{"formula": "hexagonal Ta₄AuC₂Sb", "sg": "P6̄m2", "xc": "PET-MAD-S 1.6 (machine-learned potential)", "remark": "without LO-TO splitting", "highest phonon wavenumber at q = 0 (without LO–TO splitting) [cm^-1]": 602}
{"formula": "orthorhombic Sn₂Si₄C₃Ge₃", "sg": "Pmm2", "xc": "AM05", "density of states within about 0.4 eV of the Fermi energy [states/eV per atom]": 0.055}